Calculated properties

We ran PET-OMAD-S (machine-learned potential) on Cu3In4 in Cmmm and found that its volume is 18.3 Å^3/atom.

When cubic ordered TiPtSi₀.₂₅Ge₀.₇₅ in P4̄3m is calculated with DFT-r2SCAN, the volume is 17.4 Å^3/atom.